Calculated properties

Q: What does PBEsol on HSE06 geometries give for the model's 2 Zn atoms bonded to three O in the amorphous InGa3Zn2O8 in a stack of all-amorphous Al<sub>2</sub>O<sub>3</sub>-on-InGa<sub>3</sub>Zn<sub>2</sub>O<sub>8</sub> stack (remark: atoms' shifts narrowly missed their lab check; one small model of the interface)?
A: The mean Zn 2p chemical shift (initial state) from the average binding energy in the bulk-like region of the amorphous InGa<sub>3</sub>Zn<sub>2</sub>O<sub>8</sub> is 0.41 eV, the minimum Zn 2p binding-energy shift in the initial-state approximation, referenced to the mean line inside the amorphous InGa<sub>3</sub>Zn<sub>2</sub>O<sub>8</sub> layer is 0.20 eV and the upper end of the range of initial-state Zn 2p binding-energy shifts from the average line inside the a-InGa<sub>3</sub>Zn<sub>2</sub>O<sub>8</sub> is 0.63 eV.